First-principles data

an extra Au atom in amorphous HfO2, Fermi level at mid-gap
functional: r2SCAN
remark: not checked against measurements; a learned potential made the glass
charge state with the lowest formation energy: 1 e